Task: estimate the r²SCAN result for monoclinic AlGa2InSbAs3 [Cm].
Answer: formation energy -0.39 eV atom⁻¹

Q: What does GGA-PBEsol give for a neutral Sn vacancy (site 2 of 2) in EuSn3 [P4/mmm] (32-atom cell)?
A: The average outward relaxation of the first-neighbor shell around the defect is -0.033 Å and the maximum host-atom displacement is 0.067 Å.

Q: What does r2SCAN+rVV10 give for a neutral Fe-on-Zr antisite in Zr2Fe [I4/mcm] (24-atom cell, Fe-rich) (remark: doubtful: it includes the strain energy of another functional's geometry)?
A: The formation energy is 0.71 eV.

Task: estimate the r²SCAN result for neutral antisite aluminum on the gallium sublattice in rhombohedral AlGaSbAs [R3m] (28-atom simulation cell, with respect to the elemental phases).
Answer: formation energy -0.09 eV

Task: estimate the PBE+D4 result for substitutional bromine on the selenium site (site 4 of 5) in monoclinic Cd6SSe5 [Cm] (on 1 of 15 sublattice sites).
Answer: calculated largest gap near E_F 0.550 eV and calculated occupied-unoccupied gap 0.000 eV

Q: What does PET-OMat-S (machine-learned potential) give for orthorhombic CrGeTe2 [Pnnm] (remark: without LO-TO splitting)?
A: The highest optical phonon frequency at Γ is 182 1/cm.

Q: What does GGA-PBEsol give for C substituting for N (next to 4 Sc and 2 Y) in Sc4YN5 [C2/m] (6.67% C) (remark: doubtful)?
A: The net μ_spin per cell is 0.100 μB and the maximum site-projected spin moment is 0.022 μB.

Task: estimate the GGA-PBE result for the (10-11) face of rhombohedral GaInO3 [R-3] (8.6 Å slab).
Answer: E_vac − E_CBM 5.14 eV

Task: estimate the GGA-PBEsol result for orthorhombic GaAgSeS [I212121].
Answer: D_calc 5.271 g cm⁻³, ⟨d_NN⟩ 2.390 Å, length of lattice vector a 5.693 Å, cell length b 5.878 Å, c-axis lattice parameter 10.87 Å and avg. distance from S to its 4 NNs 2.408 Å

Q: What does GGA-PBEsol give for trigonal Ga3InN4 [P3m1]?
A: The length of lattice vector a is 3.263 Å and the c-axis lattice parameter is 10.71 Å.

Q: What does GGA-PBE give for tetragonal Zr2CN [P4/mmm]?
A: The cell volume per atom is 12.6 Å^3/atom.

Q: What does GGA-PBEsol give for substitutional nitrogen on the sulfur site in pyrite-type OsS2 [Pa-3] (on 1 of 32 sublattice sites)?
A: The ΔE_sub is 3.27 eV.

Q: What does revPBE+D3(BJ) give for substitutional aluminum on the indium site in cubic SnIn [Pm-3m] (on 1 of 16 sublattice sites) (remark: doubtful: it includes the strain energy of another functional's geometry)?
A: The ΔE_sub is 0.42 eV.

Q: What does MACE-MPA-0+D3(BJ) (machine-learned potential) give for monoclinic GaAl3In4S4Se4 [Pm]?
A: The VRH shear modulus G is 18.22 GPa, the E_VRH is 45.49 GPa, the Γ-point frequency of the computational cell's topmost phonon branch is 406.3 1/cm, the InGaSSe–InAlSSe mixing energy (Pm endmembers as reference) is -3.517 meV atom⁻¹ and the Voigt-Reuss-Hill Poisson ratio ν_VRH is 0.248.

Task: estimate the GGA-PBE result for the (1 0 0) face of tetragonal CuCo3 [I4/mmm] (7.0 Å slab).
Answer: calculated VBM–CBM gap 0.00 eV

Task: estimate the GGA-PBEsol result for monoclinic AlInSTe [C2].
Answer: cell volume per atom 27.0 Å^3/atom

Q: What does GGA-PBEsol give for neutral antisite gallium on the aluminum sublattice in CuAu-ordered AlGaN2 (32-atom simulation cell, with respect to the elemental phases)?
A: The formation energy is 1.76 eV.

Task: estimate the SevenNet-l3i5 (machine-learned potential) result for the (1 0 0) face of anti-rutile Ti2N (9.9 Å slab).
Answer: surface energy σ 1.88 J m-2

Task: estimate the r²SCAN result for a neutral vacancy on the phosphorus sublattice (next to 1 Mo, 4 Ta and 1 W) in orthorhombic MoWTa2P4 [Amm2] (supercell size: 24 atoms).
Answer: mean density of states in a window of roughly ±0.4 eV centred on E_F 0.429 states/eV per atom

Task: estimate the GGA-PBEsol result for orthorhombic WVN2 [Imm2].
Answer: formation energy -0.93 eV atom⁻¹

Q: What does r²SCAN give for In substituting for Sn (site 2 of 4) in Sn2Ge2C [Cm] (12.5% In)?
A: The length of lattice vector a is 12.99 Å, the cell length b is 3.848 Å, the c-axis lattice parameter is 9.887 Å, the average distance from the dopant site to its 2 nearest neighbors is 2.301 Å and the per-atom volume change ΔV/V_0 is -0.584 %.

Q: What does LDA give for neutral oxygen in an interstitial position in hexagonal NbTaN2 [P-6m2] (36-atom simulation cell, with respect to the elemental phases)?
A: The formation energy is 0.00 eV.

Task: estimate the GGA-PBEsol result for trigonal AlIn2P2As [P3m1].
Answer: second-order elastic constant C13 39.17 GPa, second-order elastic constant C33 132.2 GPa, second-order elastic constant C44 29.89 GPa, Voigt-Reuss-Hill Poisson ratio ν_VRH 0.288, Vickers hardness (empirical model) 5.141 GPa and longitudinal sound speed in the polycrystalline material 5.068 km/s

Q: What does MACE-MPA-0 (machine-learned potential) give for the (0 1 0) face of monoclinic Ni2PdCo [C2/m] (7.8 Å slab)?
A: The surface energy σ is 2.05 J m-2.